With r²SCAN, we obtain for MgLaNiAl in Cmc21 an energy of formation of -0.41 eV/atom. Calculations on a neutral gallium-site vacancy (site 3 of 3) in Sr2IrPt3Ga4 in P-4m2 (30-atom cell) with r2SCAN+D3(BJ)+SOC yield a density of states within about 0.4 eV of the Fermi level of 0.375 states/eV per atom. Calculations on Ta2Mo5 in R-3m with v2-sregTM yield a calculated band gap of 0.00 eV. Calculations on a (001)-oriented surface of MnFe4 in I4/mmm (7.0 Å film) with PBEsol+SOC yield a net moment of 2.26 μB/atom.